DFT results

| Formula | System | Functional | Remark | Activation barrier from the separately adsorbed reactants [eV] | Reverse activation barrier from the separately adsorbed products [eV] |
|---|---|---|---|---|---|
| the reaction H2O* + O* → 2 OH* on Ir(211) precovered with 9.1 O per nm² | 1.09 nm² cell | rev-vdW-DF2 | this method missed its lab check on clean surfaces' barriers; the layer rearranges into a higher form than its reference, and a lower one may exist; the layer has a lower arrangement that the search missed; the search may have missed a lower arrangement of the layer | 0.27 | 0.20 |